Simulation summary

[DFT (PBE)] CrFePt2 intermetallic (space group Pmmm): formation energy = -0.27 eV/atom